r2SCAN run on RaAlSi4O3N5 (Cmc21) finished: calculated E_gap = 3.54 eV
r2SCAN+U run on CrSbO4 (Cmmm) finished: G = 119 GPa, modulus of elasticity in tension = 303 GPa, Poisson ratio (ν) = 0.27, mass per unit volume = 6.09 g/cm^3, hydrostatic bulk modulus = 218 GPa, elastic anisotropy (universal index) = 1.5
r2SCAN run on YSc2Sn (P4/mmm) finished: yttrium site moment = 0.43 μ_B, scandium site moment = 0.71 μ_B, tin site moment = -0.07 μ_B
r2SCAN run on Sr2Ni3PdGe4 (P-4m2) finished: number of electrons in occupied 4p states per Ge atom = 3.2, germanium 4p band centre (filled states only, Fermi level at zero) = -2.99 eV
r2SCAN run on Co2Ni2Pt5 (C2/m) finished: saturation magnetization = 0.75 T, P(EF) = -63 %
r2SCAN run on Sr2F5 (Ibam) finished: mean Bader effective charge QB of Sr = 1.73 e, mean Bader effective charge QB of F = -0.69 e
r2SCAN+U+rVV10 run on Cs3Tl3VI8 (R-3m) finished: occupied V 3d band center relative to the valence band maximum = -0.62 eV, number of electrons in occupied 5p states per I atom = 5.5, occupied I 5p band center relative to the valence band maximum = -1.67 eV
r2SCAN run on ZrTi2Ni2 (P4/mbm) finished: imaginary part of the dielectric constant due to interband transitions at 0.5 eV = 92, imaginary part of the dielectric constant due to interband transitions at 0.75 eV = 73, imaginary part of the dielectric constant due to interband transitions at 1 eV = 59, imaginary part of the dielectric constant due to interband transitions at 1.25 eV = 42, imaginary part of the dielectric constant due to interband transitions at 1.5 eV = 28, imaginary part of the dielectric constant due to interband transitions at 2 eV = 21
r2SCAN run on Ti3InN (Cmmm) (remark: metallic, and in good metals electrons carry most of the heat) finished: electronic thermal conductivity LσT at 300 K (Wiedemann–Franz) = 8.9 W/m·K, Pugh's ductility index (B/G) = 2.04, speed of longitudinal sound waves = 6.19 km s⁻¹, shear-wave speed cs = 3.37 km s⁻¹, mean sound velocity vm = 3.76 km s⁻¹, characteristic Debye temperature Θ = 451 K, minimum lattice contribution to the thermal conductivity = 1.2 W/m·K
r2SCAN run on Ti3PtC2 (P63/mmc) finished: mean Bader effective charge QB of Ti = 1.68 e, mean Bader effective charge QB of Pt = -1.21 e, mean Bader effective charge QB of C = -1.91 e
r2SCAN run on LiAlSi4O10 (P2/c) finished: elastic stiffness constant C11 = 180 GPa, elastic stiffness constant C12 = 5.2 GPa, elastic stiffness constant C13 = 56.4 GPa, elastic stiffness constant C22 = 92.8 GPa, elastic stiffness constant C23 = 2.6 GPa, elastic stiffness constant C33 = 133 GPa
r2SCAN+U+rVV10 run on NaTlFe2Br8 (C2/m) finished: dNN(Fe–Br) = 2.33 angstrom, dNN(Na–Br) = 2.88 angstrom, dNN(Tl–Br) = 3.30 angstrom